DFT results

a-InGaZnO$_4$ at a low density of 4.75 g/cm³, In atom (bonded to 4 O; to 5 O without the defect; 3.42 Å from the defect) at an O vacancy holding one H (charge +1; as H on metal; the missing O was bonded to 2 In and 1 Ga; nearest metals Ga at 1.7 Å, In at 2.1 Å, Zn at 3.3 Å, In at 3.4 Å and In at 3.6 Å) by HSE06 on r2SCAN geometries (remark: such values missed their lab check, which had only other elements; a learned potential made the glass; includes a lasting rearrangement of the glass) => ¹¹⁵In quadrupolar coupling constant C_Q 246 MHz
short-circuited Mo(110)/Hf$_{0.5}$Zr$_{0.5}$O$_2$(001)/Mo(110) capacitor with a polar Pca2_1 film, 8 cation planes thick, ordered alloy, bcc Mo strained to fit the film, abrupt single-domain model, polarization counted from cubic fluorite, with 1 O removed for each outermost cation at its top interface, polarized away from the top interface by PBEsol on r2SCAN+rVV10 geometries (remark: not checked against measurements; includes any change in the interface's reconstruction) => O extraction energy from the stoichiometric interface (μ$_O$ from O$_2$ at 0 K, no correction applied) 4.30 eV per O removed